{"formula": "monoclinic Sc6Bi2Sb3Te", "sg": "C2/m", "xc": "r2SCAN+rVV10", "average atomic basin volume of scandium from Bader analysis [Å3]": 12.4, "average atomic basin volume of bismuth from Bader analysis [Å3]": 39.8, "average atomic basin volume of antimony from Bader analysis [Å3]": 38.6, "average atomic basin volume of tellurium from Bader analysis [Å3]": 38.5}